DFT results

[DFT-r2SCAN] Pd [Fm-3m, #225], in tension along [100], other stresses relaxed (remark: not checked against measurements; a lower, probably false magnetic state was set aside; approximate; only a few wavevectors were tested): Cauchy stress at the first lattice instability (elastic type) = 5.19 GPa, tensile engineering strain at first instability = 7.0 %